α-cristobalite SiO2(101) surface with a single-silanol density of 4.9 nm⁻², reaction O-H* + BCl3 → O-BCl2* + HCl (first ligand exchange), 1.63 nm² cell by transition-state theory on ωB97M-V//r2SCAN+rVV10 with a CCSD(T) cluster correction (remark: r2SCAN+rVV10 missed its lab check on barriers; a lower path may exist; other bonds change too) → log10 k (s⁻¹) for barrier crossing from the adsorbed state, 300 °C 8.8, log10 k (s⁻¹) for barrier crossing from the adsorbed state, 400 °C 9.3